DFT results

At the r2SCAN+SOC level, ZrTaCu2 (P-6m2) shows a formation energy of 0.28 eV per atom.
At the r2SCAN meta-GGA level, ordered K0.25Na0.75I (Pm-3m) (remark: doubtful: it includes the strain energy of another functional's geometry) shows a formation energy of -1.63 eV per atom.
At the r2SCAN meta-GGA level, TiTaC2 (P4/mmm) shows a formation energy of -0.96 eV per atom.
According to DFT (PBEsol), ordered CdSe0.25S0.75 (P-43m) has a formation energy of -0.60 eV per atom.
At the DFT (PBEsol) level, TaTiWC3 (I4mm) shows a formation energy of -0.54 eV per atom.
At the DFT-LDA level, BaZnSbF (P4/nmm) shows a formation energy of -1.88 eV per atom.
According to SevenNet-l3i5 (machine-learned potential), WNbC (R3m) has a formation energy of -0.22 eV per atom.
According to DFT-LDA, SrPbMo2O8 (I-4) has a formation energy of -2.47 eV per atom.
At the DFT (PBEsol) level, Lu3TiN4 (Pm-3m) shows a formation energy of -1.85 eV per atom.
According to SevenNet-0 (machine-learned potential), TaWMoP3 (P3m1) has a formation energy of -0.66 eV per atom.
According to DFT (PBEsol), CoPtNiAl3 (P4mm) has a formation energy of -0.73 eV per atom.
At the PET-OMAD-S (machine-learned potential) level, MoSiC2 (P-4m2) shows a formation energy of 0.25 eV per atom.
At the DFT (PBE) level, In2GaP3 (I-4m2) shows a formation energy of -0.28 eV per atom.
According to DFT (PBE), ordered Cs0.25Na0.75F (Pm-3m) has a formation energy of -2.46 eV per atom.
At the DFT (PBEsol) level, TaV2N3 (P-6m2) shows a formation energy of -1.30 eV per atom.
At the r2SCAN meta-GGA level, Ba2NCl (R-3m) shows a formation energy of -1.61 eV per atom.
According to DFT (PBEsol), Ta2VN3 (P-6m2) has a formation energy of -1.30 eV per atom.
At the DFT (PBEsol) level, Hf4C3N (Pm-3m) shows a formation energy of -1.32 eV per atom.
At the DFT (PBEsol) level, Rb4IF3 (Pm-3m) shows a formation energy of -2.15 eV per atom.
According to DFT (PBEsol), Mg3ZnO4 (Pm-3m) has a formation energy of -2.44 eV per atom.
At the DFT (PBE) level, VTaB2 (P-6m2) shows a formation energy of 0.02 eV per atom.
According to PET-MAD-S 1.6 (machine-learned potential), WIr2Ag (P4/mmm) has a formation energy of -0.01 eV per atom.
According to MACE-MPA-0 (machine-learned potential), ZrSiC2 (P3m1) has a formation energy of 0.04 eV per atom.
At the DFT (PBEsol) level, BaSr2Al3Si3H3 (R3) shows a formation energy of -0.48 eV per atom.
According to DFT (PBEsol), NiGa2 (P-3m1) has a formation energy of -0.19 eV per atom.
According to DFT (PBEsol), Mg2Ni3B (R-3m) has a formation energy of -0.22 eV per atom.
According to r2SCAN meta-GGA, TaVC2 (P-6m2) has a formation energy of -0.21 eV per atom.
According to WC, GaAl2AsP2 (P3m1) has a formation energy of -0.48 eV per atom.
According to MACE-MPA-0 (machine-learned potential), ZrNbC2 (P4/nmm) (2 + 2 superlattice) has a formation energy of -0.72 eV per atom.
According to DFT (PBE), B2 LuMg (Pm-3m) has a formation energy of -0.04 eV per atom.
At the PBE+rVV10L level, In5Sn (R32) (remark: doubtful: it includes the strain energy of another functional's geometry) shows a formation energy of 0.01 eV per atom.
At the DFT (PBEsol) level, VWSi4 (P4/mmm) shows a formation energy of -0.50 eV per atom.